Computed values

| compound | functional | valence-band offset (WSe2 minus AlInAs2) [eV] | conduction-band offset (WSe2 minus AlInAs2) [eV] |
|---|---|---|---|
| hexagonal WSe2(0001) on a tetragonal AlInAs2(112) [zincblende (110)] substrate | r²SCAN+rVV10 with HSE06 band edges | 0.10 | 0.12 |